First-principles data

N [C2/c], at 8 GPa; r2SCAN+D3(BJ); volume: 12.6 Å³ per atom
ZnCd2C3N6 [C2/m], biaxial ε∥ = +2%, (010) plane; r²SCAN; volume: 12.5 Å³ per atom